{"formula": "Si₃Ge (P-4m2) with a substitutional As concentration of 3.8×10²⁰/cm³ (1.04% of Si lattice sites)", "case": "ordered alloy, periodic array of neutral dopants, site beside 2 Si and 2 Ge, at the undoped r2SCAN lattice, site symmetry mm2, no spin-orbit coupling", "xc": "HSE06 on r2SCAN geometries", "remark": "this method missed its lab check; another form is close in energy, and other methods may prefer it", "optical effective mass (undoped host with as many electrons in rigid bands) [m_e]": 0.422, "unscreened plasma energy (undoped host with as many electrons in rigid bands) [eV]": 1.11}
{"formula": "Si3Ge (P-4m2) with Bi on 3.12% of the Ge sites (3.8×10²⁰ cm⁻³)", "case": "ordered alloy, periodic array of neutral dopants, at the undoped r2SCAN lattice, no spin-orbit coupling", "xc": "HSE06 on r2SCAN geometries", "remark": "this method missed its lab check; the sampled k-points may miss some valleys", "optical effective mass (undoped host with as many electrons in jellium) [m_e]": 0.419, "unscreened plasma energy (undoped host with as many electrons in jellium) [eV]": 1.11}
{"formula": "3C polytype of SiC (F-43m) in which beryllium substitutes for 1.56% of the silicon atoms (7.6×10²⁰ dopants per cm³)", "case": "periodic array of neutral dopants, at the undoped r2SCAN lattice, site symmetry 3m, no spin-orbit coupling", "xc": "LAK on r2SCAN geometries", "remark": "the same calculation in HSE06 missed its lab check; another form is close in energy, and other methods may prefer it", "optical effective mass (undoped host with as many holes in rigid bands) [m_e]": 0.692, "unscreened plasma energy (undoped host with as many holes in rigid bands) [eV]": 1.23}
{"formula": "α-Ga₂O₃ (R-3c) doped with Ta on 1.56% of the Ga sites (6.5×10²⁰ cm⁻³)", "case": "periodic array of neutral dopants, at the undoped r2SCAN lattice, site symmetry 1, no spin-orbit coupling", "xc": "r²SCAN", "remark": "the same calculation in HSE06 missed its lab check; another form is close in energy, and other methods may prefer it", "optical effective mass (undoped host with as many electrons in rigid bands) [m_e]": 0.374, "unscreened plasma energy (undoped host with as many electrons in rigid bands) [eV]": 1.55}
{"formula": "BP (F-43m) at a substitutional Si doping level of 6.7×10²⁰ cm⁻³ (P-site dopant fraction x = 1.56%)", "case": "periodic array of neutral dopants, at the undoped r2SCAN lattice, no spin-orbit coupling", "xc": "LAK on r2SCAN geometries", "remark": "the same calculation in HSE06 missed its lab check", "optical effective mass (undoped host with as many holes in rigid bands) [m_e]": 0.398, "unscreened plasma energy (undoped host with as many holes in rigid bands) [eV]": 1.52}
{"formula": "Si₃Ge (P-4m2) with a substitutional Ga concentration of 2.5×10²⁰/cm³ (0.694% of Si lattice sites)", "case": "ordered alloy, periodic array of neutral dopants, site beside 2 Si and 2 Ge, at the undoped r2SCAN lattice, site symmetry mm2, no spin-orbit coupling", "xc": "r²SCAN", "remark": "the same calculation in HSE06 missed its lab check; another form is close in energy, and other methods may prefer it", "optical effective mass (undoped host with as many holes in rigid bands) [m_e]": 0.317, "unscreened plasma energy (undoped host with as many holes in rigid bands) [eV]": 1.05}
{"formula": "cubic SrTiO₃ (Pm-3m) containing 1.0×10²¹ cm⁻³ substitutional Ta on Ti sites (6.25% site fraction)", "case": "periodic array of neutral dopants, at the undoped r2SCAN lattice, no spin-orbit coupling", "xc": "LAK on r2SCAN geometries", "remark": "the same calculation in HSE06 missed its lab check; forms that distort the whole host were lower", "optical effective mass (undoped host with as many electrons in rigid bands) [m_e]": 0.769, "unscreened plasma energy (undoped host with as many electrons in rigid bands) [eV]": 1.37}
{"formula": "cubic BN (F-43m) containing 1.3×10²¹ cm⁻³ substitutional S on N sites (1.56% site fraction)", "case": "periodic array of neutral dopants, at the undoped r2SCAN lattice, no spin-orbit coupling", "xc": "TASK on r2SCAN geometries", "remark": "the same calculation in HSE06 missed its lab check", "optical effective mass (undoped host with as many electrons in rigid bands) [m_e]": 0.397, "unscreened plasma energy (undoped host with as many electrons in rigid bands) [eV]": 2.15}